Computed values

| compound | case | theory | remark | result |
|---|---|---|---|---|
| hydroxylated α-cristobalite SiO$_2$(101) with 4.9 single silanols per nm² | reaction O-Hf(OEt)3* → O-HfH(OEt)2* + MeCH=O (β-hydride elimination; following O-H* + Hf(OEt)4 → O-Hf(OEt)3* + EtOH; the grafted Hf is bonded to one O and one OH of the surface), 1.63 nm² supercell | RPBE//r²SCAN+rVV10 | not checked against measurements | reaction energy with products at infinite separation 2.00 eV; reaction energy to the adsorbed products, before desorption 1.68 eV; desorption energy of the gaseous product 0.33 eV |
| reaction Co(tmeda)* → Co* + tmeda* on Co(0001) | tmeda: tetramethylethylenediamine | rev-vdW-DF2 | this method puts whole depositions too far uphill | reaction energy with each species adsorbed separately 0.79 eV |
| the reaction SiCl4* → SiCl3* + Cl* on Co/Si-terminated CoSi(100) | - | optB88-vdW//rev-vdW-DF2 | not checked against measurements | reaction energy with each species adsorbed separately -1.18 eV |
| cyclo[C(CH$_2$CH$_3$)(SiCl)CHCHCHCH]* + * → cyclo[C(CH$_2$CH$_3$)(Si)CHCHCHCH]* + Cl* on NiSi(111) (Ni/Si-terminated) | - | optB88-vdW//rev-vdW-DF2 | not checked against measurements; the surface itself rearranges | reaction energy with each species adsorbed separately -0.41 eV |
| conversion of adsorbed NbI$_5$ and adsorbed SiI$_3$ into adsorbed NbI$_4$ and adsorbed SiI$_4$ on Si-terminated NbSi$_2$(10$\bar{1}$2) | - | r²SCAN+rVV10//rev-vdW-DF2 | this method puts whole depositions too far uphill; the surface itself rearranges | reaction energy with each species adsorbed separately -0.13 eV |
| reaction O2* → 2 O* on Ni-terminated δ-Ni2Si(100) (axes b < a < c) | - | r²SCAN+rVV10//rev-vdW-DF2 | not checked against measurements | reaction energy with each species adsorbed separately -3.91 eV |
| the reaction Al(acac)(CH3)2* → Al(CH3)2* + acac* on Ru(10-15) | acac: acetylacetonate | RPBE//rev-vdW-DF2 | this method puts whole depositions too far uphill | reaction energy with each species adsorbed separately -0.67 eV |
| the reaction IrF5* → IrF4* + F* on Ir(211) | - | r²SCAN+rVV10//rev-vdW-DF2 | this method puts whole depositions too far uphill | reaction energy with each species adsorbed separately -0.54 eV |
| CoH(PF$_3$)(ads) → Co(PF$_3$)(ads) + H(ads) on Si-terminated CoSi$_2$(111) | - | optB88-vdW//rev-vdW-DF2 | this method puts whole depositions too far uphill | reaction energy with each species adsorbed separately -0.24 eV |
| amorphous Al$_2$O$_3$ surface with an OH density of 7.2 nm⁻² | reaction C4H12NSi* + H2O → C4H13NOSi + H* at a full inhibitor layer of bis(dimethylamino)dimethylsilane (bound by SiMe2(NMe2)2 + H* → SiC4H12N* + C2H7N; 1.8 per nm²), surface cell area 1.11 nm² | HSE06-D3(BJ)//r²SCAN+rVV10 | r2SCAN+rVV10 missed its lab check on layers' densities and losses; one patch of a glass that a learned potential made; the slab has a lower form | ΔE$_r$ for forming the adsorbed products from the non-interacting reactants 0.46 eV; reaction energy from the separated reactants to the separated products 1.28 eV; overall reaction energy, separated reactants to separated products (annealed surface) 1.11 eV; desorption energy of the gaseous by-product 0.82 eV |
| amorphous TiO2 with 4.1 OH per nm² | reaction [C4H9S]* + MoO2Cl2 → Cl* + [C4H9S]MoO2Cl at a full inhibitor layer of butanethiol (bound by BuSH + OH* → C4H9S* + H2O; 2.7 per nm²), less one molecule per cell,, 1.46 nm² cell | optB88-vdW//r²SCAN+rVV10 | not checked against measurements; one patch of a glass that a learned potential made | reaction energy from the separated reactants to the separated products 0.08 eV |
| bare Mo(110) | reaction FC6H4NH2 → C6H5FN* + H* (by N-H scission), 1.12 nm² cell | RPBE//r²SCAN+rVV10 | not checked against measurements | annealed-surface reaction energy, separated reactants to adsorbed products -1.34 eV |
| amorphous Si3N4 with 4.3 NH2 and 4.3 NH per nm², carrying the product of RuO4 → RuO4* (with new covalent bonds) | reaction RuO2(μ-O)2* + H2 → (RuO2(μ-O)2·H2)* (with its H-H bond parted), 1.16 nm² cell | rev-vdW-DF2//r²SCAN+rVV10 | not checked against measurements; its edge-sharing tetrahedra may be unusually reactive; one patch of a glass that a learned potential made; the precursor's own reaction is doubtful; the slab has a lower form | ΔE$_r$ for forming the adsorbed products from the non-interacting reactants -2.00 eV |
| CH3CH2C(C)(O)CHCHC* dissociation into CH3CH2C(O)CHCHC* and C* on Rh(211) | - | rev-vdW-DF2 | not checked against measurements | reaction energy with each species adsorbed separately -0.53 eV |
| amorphous SnO2 | reaction Sn-O + HF → Sn-F + H-O of one molecule with one Sn-O bond, at one 2.05 Å bond picked for a low transition state, with the attacked Sn bonded to 5 O, and the leaving O to 3 Sn at angles of 106° and 126° to the bond | r²SCAN+rVV10 | this method missed its lab check on reaction energies; a learned potential made the glass; other bonds change too; the search is unsure in glasses with a metal; the molecule falls apart with no barrier; the attacked bond doesn't fully break | reaction energy relative to the gas-phase molecule and the pristine glass (negative = exothermic) -1.16 eV |
| surface step AlH$_2$(CH$_3$CH(CH$_3$)O)* → AlH(CH$_3$CH(CH$_3$)O)* + H* on the Al-terminated Al$_3$Ti(110) surface | - | RPBE//rev-vdW-DF2 | this method puts whole depositions too far uphill | reaction energy with each species adsorbed separately 0.11 eV |
| bare TiN(100) | reaction [C6H6N]* + MoOF4 → F* + [C6H6N]MoOF3* at a full inhibitor layer of aniline (bound by aniline → C6H6N* + ½ H2; 4.5 per nm²), 1.78 nm² cell | rev-vdW-DF2//r²SCAN+rVV10 | not checked against measurements; other bonds change too | reaction energy from the separated reactants to the separated products 0.27 eV |
| reaction Ti(CH$_3$)Cl$_3$* + H* → TiCl$_3$* + CH$_4$* on Al-terminated γ-TiAl(110) | - | rev-vdW-DF2 | this method puts whole depositions too far uphill | reaction energy with each species adsorbed separately 0.31 eV |
| W(OH)* → W* + OH* step on silicon-terminated tetragonal WSi$_2$(112) | - | optB88-vdW//rev-vdW-DF2 | this method puts whole depositions too far uphill | reaction energy with each species adsorbed separately 0.57 eV |
| C$_6$H$_6$* → cyclo[CCHCHCHCHCH]* + H* on the Cu(111) surface | - | r²SCAN+rVV10//rev-vdW-DF2 | not checked against measurements | reaction energy with each species adsorbed separately 0.71 eV |
| bare NiAl(110) | reaction Mo(CO)6 → Mo(CO)5* + CO*, 0.92 nm² cell | r²SCAN+rVV10 | not checked against measurements | annealed-surface reaction energy, separated reactants to adsorbed products -1.83 eV |
| surface reaction SiI$_3$CH$_2$CHCH$_2$* → SiI$_2$CH$_2$CHCH$_2$* + I* on the Si-terminated PtSi(011) surface (axes b < a < c) | - | optB88-vdW//rev-vdW-DF2 | not checked against measurements | reaction energy with each species adsorbed separately -1.34 eV |
| porous organosilicate glass (SiCOH) with two methyl groups to three Si (modelled as Si27C18O45H54) | reaction Si-CH3 + H2O → Si-OH + CH4 of one molecule with one Si-CH3 bond, at one 1.84 Å bond picked as typical, with the attacked Si bonded to 3 O and 1 C, and the leaving C to 3 H and 1 Si at angles of 111°, 111° and 112° to the bond | PBE0-D3(BJ) on r²SCAN+rVV10 geometries | the same calculation in r2SCAN+rVV10 missed its lab check on reaction energies; the glass is a bond-switching model | E(reacted glass) + E(gas-phase by-product) − E(pristine glass) − E(gas-phase reactant) -1.08 eV |
| amorphous HfO$_2$ surface with an OH density of 6.7 nm⁻² | reaction [C4H4N]* + Hf(NMe2)4 → NMe2* + [C4H4N]Hf(NMe2)3 (Hf(NMe2)4 = tetrakis(dimethylamido)hafnium) at a full inhibitor layer of pyrrole (bound by pyrrole + OH* → C4H4N* + H2O; 3.3 per nm²), surface cell area 1.19 nm² | HSE06-D3(BJ)//r²SCAN+rVV10 | not checked against measurements; in the adsorbed product the ligand only bridges to the surface; one patch of a glass that a learned potential made; other bonds change too | ΔE$_r$ for forming the adsorbed products from the non-interacting reactants -0.58 eV |